DFT results

## AlCrSe3 (Cmc2_1)
HSE results
computed maximum gap around the Fermi energy: 1.237 eV
computed energy gap between occupied and unoccupied states: 1.237 eV
max. atomic spin moment ms: 3.151 μB

## Ba2ZnSi2SO6 (P1), far pair
PBEsol+D3 results
computed maximum gap around the Fermi energy: 3.654 eV
computed energy gap between occupied and unoccupied states: 3.654 eV